{"formula": "P2 Ru4 Y1", "sg": "P42/mnm", "case": "Fe-on-Ru substitution, 1 out of 16", "xc": "DFT-r2SCAN", "average DOS within approximately ±0.4 eV of the Fermi level [states/eV per atom]": 0.700, "spin polarisation in the vicinity of the Fermi level [%]": 0.22, "total spin moment ms of the cell [Bohr magnetons]": 3.713, "maximum local spin moment [Bohr magnetons]": 2.875}
{"formula": "Y3AgAl3Ge2", "sg": "P31m", "xc": "DFT-r2SCAN", "average DOS within approximately ±0.4 eV of the Fermi level [states/eV per atom]": 0.384}